DFT results

- pristine Ru(0001) compared to a-Ta2O5 with a surface OH density of 4.7 per nm², initial uptake of (2,4-dimethylpentadienyl)(ethylcyclopentadienyl)ruthenium with no inhibitor, p_precursor = 10 Pa: transition-state theory on r²SCAN+rVV10 (no better than guessing on published processes) (remark: this method missed its lab check on sticking probabilities; first steps on ideal surfaces, not a film's selectivity; one patch of a glass that a learned potential made; the slab has a lower form; this approach missed its lab check on selectivity; uptake on Ru(0001) may be too high; uptake on Ta2O5 may be too low) log10 of the uptake rate on Ru(0001) over that on Ta2O5 (250 °C) 8.2, log10 of the uptake rate on Ru(0001) over that on Ta2O5 (350 °C) 6.7